Calculated properties

Compound	Symmetry	Case	Functional	Result
V2CrMn	Fm-3m	(110) surface, 6.1 Å film	DFT-r2SCAN	average nearest-neighbor distance 2.434 Å; distance between the top and bottom atomic planes of the slab 3.995 Å; minimum interatomic distance 2.395 Å
Ca4 O6 Pd1	R-3c	-	evGW@r²SCAN	computed largest energy gap near the Fermi level 4.516 eV; computed energy of the lowest unoccupied state relative to the highest occupied state 4.516 eV
Ag1 Ga2 Sc2(100) slab	P4/mbm	6.7 Å film	DFT-r2SCAN	average nearest-neighbor distance 2.693 Å; distance between the top and bottom atomic planes of the slab 5.434 Å; minimum interatomic distance 2.598 Å
Ag1 Ca5(010) slab	C2/m	7.7 Å film	DFT-r2SCAN	electronic density of states near the Fermi level (within about 0.2 eV) 0.994 states/eV per atom